DFT results

wurtzite GaN (#186), complex formed by a magnesium-on-gallium substitution and a sulfur-on-nitrogen substitution (Mg_Ga–S_N), charge 0, atom: Mg with 3 N at 1.99 Å and 1 S at 2.36 Å, part of the defect
functional: r²SCAN
QTAIM atomic charge of Mg in the ground state: 1.61 e

the reaction Mo(N(CH3)2)4(g) + 2 SiH4(g) → MoSi2(s) + 4 HN(CH3)2(g) + 2 H2(g)
functional: RPBE//rev-vdW-DF2
remark: this method missed its lab check, putting depositions too far uphill
electronic contribution to the reaction energy: -3.56 eV
reaction free energy at 200 °C with each gas at 1 bar: -5.17 eV
reaction free energy at 300 °C with each gas at 1 bar: -5.55 eV
reaction free energy at 400 °C with each gas at 1 bar: -5.93 eV

H_ad on the Si-terminated NiSi2(111) slab already carrying 9.5 Cl adatoms per nm², lateral cell area: 1.15 nm²
functional: optB88-vdW//rev-vdW-DF2
remark: the same calculation in rev-vdW-DF2 missed its lab check on clean surfaces; the surface itself rearranges
formation energy relative to H2(g): -0.11 eV
adsorption energy relative to that on the clean surface (positive = destabilized): 0.19 eV

Si–O bond cleavage in Si(OSiH3)2(OH)-OH (a cluster model of SiO2) by H2PO4⁻ in aqueous solution, 3 additional explicit water molecules, 1 M etchant, associative mechanism
functional: ωB97M-V/C-PCM//B3LYP-D4
remark: this method missed its lab check
ΔG‡ at 25 °C (maximum rise in G from the reactants or any prior minimum): 43.1 kJ/mol
common logarithm of the transition-state theory (TST) rate per bond per second in 1 molar etchant at 25 °C: 5.2

titanium silicide (TiSi2) (#70), C54 phase, lattice parameters b < a < c, loaded normal to the (010) planes, cell laterally clamped
functional: r²SCAN
frequency of the softest non-translational phonon mode in a small supercell under 12% tensile strain (negative values denote imaginary modes): 2.57 THz
frequency of the softest non-translational phonon mode in a small supercell under 15% tensile strain (negative values denote imaginary modes): 1.03 THz

monoclinic HfO2, complex formed by a lutetium-on-hafnium substitution and a titanium-on-hafnium substitution (Lu_Hf–Ti_Hf), charge 0, spin 1/2, about C1 symmetry, nucleus: Hf with 7 O at 2.04 to 2.23 Å, 2.23 Å from the atom with the most spin
functional: r2SCAN on HSE06 geometries
remark: hardly checked against measurements for such a metal; the isotropic part lacks core polarization
isotropic hyperfine coupling constant of ¹⁷⁷Hf: -13.9 MHz
dipolar ¹⁷⁷Hf hyperfine coupling constant T (A∥ = a_iso + 2T): -0.55 MHz

non-crystalline In-Zn oxide of metal composition In:Zn = 1:2, In atom (bonded to 6 O; 3.67 Å from the defect) at an O vacancy holding one H (charge +1; as H on metal; the missing O was bonded to 1 In and 3 Zn; nearest metals Zn at 1.7 Å, In at 1.9 Å, Zn at 2.2 Å, Zn at 2.7 Å and In at 3.3 Å)
functional: r²SCAN
remark: not checked against measurements; a learned potential made the glass; without the cell's charged background, about 0.2 eV higher per unit of positive charge; with the core hole its sign may differ
In 1s binding energy shift without final-state effects, relative to the In average in the defect-free film: -0.32 eV
initial-state ΔBE(In 1s) vs. the same atom without the defect: -0.12 eV

wurtzite ZnO (P63mc), K on Zn's site, charge -1, no free-carrier scattering, 1e20 defects/cm³
functional: HSE06 (partly with r2SCAN force constants) + T-matrix and Boltzmann transport
remark: the same calculation in r2SCAN missed its lab check on dopants that give free carriers; the longest shear waves are probably too slow
⟨τ_ph-def⁻¹⟩ at 0.5 THz (mass difference only): 0.0017 ns⁻¹
⟨τ_ph-def⁻¹⟩ at 1 THz (mass difference only): 0.025 ns⁻¹

trigonal Te (#152), interstitial silver (Ag_i), under the most favourable growth conditions for the dopant, Δμ_Ag = -0.12 eV relative to the elemental phase
functional: r2SCAN+rVV10 with HSE06 band edges
remark: an unsure finite-size correction; a lower state may be missing; not checked against measurements
energy of formation for net charge +1 with the electron chemical potential at the VBM: 0.60 eV
defect formation energy at mid-gap: 0.91 eV

α-quartz SiO2, complex formed by a tin-on-silicon substitution and interstitial sodium (Sn_Si–Na_i), charge 0, spin 1/2, about C1 symmetry, nucleus: Sn with 4 O at 1.99 to 2.05 Å, part of the defect and with the most spin
functional: HSE
remark: the isotropic part lacks core polarization
A(¹¹⁹Sn) principal value (smallest in magnitude): -14081 MHz
principal ¹¹⁹Sn hyperfine coupling constant of intermediate magnitude: -14146 MHz
A(¹¹⁹Sn) principal value (largest in magnitude): -14801 MHz

amorphous InGaZnO4 (cooled at 3 K/ps), O atom (neighbours Ga at 1.86 Å (which has 4 O), Ga at 1.98 Å (6 O), In at 2.19 Å (6 O); 2.5 Å from the defect) at interstitial H (charge -1; as H on metal; nearest metals In at 1.8 Å, Zn at 2.5 Å, Ga at 2.9 Å, In at 3.1 Å and Ga at 3.1 Å)
functional: r2SCAN ΔSCF
remark: not checked against measurements; a learned potential made the glass; usually not the lowest form at this charge; includes a lasting rearrangement of the glass; without the cell's charged background, about 0.2 eV higher per unit of positive charge
oxygen 1s core-level binding energy minus its mean value in the film without defects: -0.45 eV

bare (110) face of GaAs, surface As atom (bonded to 3 Ga, and to C of the adsorbate; 0.5 Å below the adsorbate-free surface's top heavy atom) beside intact adsorbed hexafluorobutadiene, θ = 0.74 nm⁻²
functional: r2SCAN ΔSCF on r2SCAN+rVV10 geometries
remark: its lab check passed, but had no case like this
XPS chemical shift of As 3d5/2 from the substrate component: 0.75 eV
As 3d5/2 CLS in the initial-state approximation, relative to the substrate peak: 0.38 eV
final-state component of the As 3d5/2 CLS (referenced to the substrate line): 0.37 eV

alpha-Al2O3 (#167), complex formed by a nitrogen-on-oxygen substitution and an yttrium-on-aluminum substitution (N_O–Y_Al), q = 0, S = 1/2, approximately C1 symmetry
functional: DD-PBE0 on HSE06 geometries
total spin-up minus spin-down population of the Al atoms: 0.00 electrons
total spin-up minus spin-down population of the N atoms: 0.85 electrons
total spin-up minus spin-down population of the O atoms: 0.12 electrons
total spin-up minus spin-down population of the Y atoms: 0.03 electrons

Si3N4/Al0.25Ga0.75N system (polar Al0.25Ga0.75N orientations), N atom (bonded to 4 Si at 1.78 to 1.95 Å; 3.5 Å from the defect's centre; 3.5 Å into the amorphous Si3N4 from the interface at the metal face (0001) of Al0.25Ga0.75N) at an N vacancy (charge +3; 5.3 Å into the amorphous Si3N4 from the interface at the N face (000-1) of Al0.25Ga0.75N) in a stack
functional: r2SCAN ΔSCF on HSE06 geometries
remark: atoms' shifts narrowly missed their lab check; one small model of the interface; includes a wider rearrangement of the stack; atoms move off their sites
defect-induced shift in the N 1s binding energy of the same atom: 2.53 eV

In interstitial near the interface of noncrystalline SiO2 on noncrystalline InGaZnO4 (model 2), d = 0.6 Å from interface 1 into a-SiO2, bonding: 6 O (q = +3), 6 O (q = +1)
functional: TASK
remark: one site in one model; includes a wider rearrangement of the stack; not converged with the cell's size; the same calculation in HSE06 missed its lab check
Hubbard U of the defect level, U_eff, with q = +2 as the middle charge state: -1.13 eV

interstitially incorporated C close to where the Al2O3 film meets the 4H-SiC(0001) substrate, amorphous Al2O3 on 4H-SiC(0001) (Si face), interface no. 1, 1.1 Å from the interface into the Al2O3, coordinated by 1 Al + 2 O at q = +2 and by 3 Al + 1 O at q = -2
functional: HISS
remark: one site in one model; includes a wider rearrangement of the stack; its depth differs with its charge; the same calculation in HSE06 missed its lab check
Hubbard U of the defect level, U_eff, with q = 0 as the middle charge state: 1.16 eV